Computed values

Within DFT-PBEsol, ordered Sr3Si0.5Ge0.5O [Imm2] is found to have a lowest optical phonon at the zone centre (negative if imaginary) of 13.90 cm⁻¹.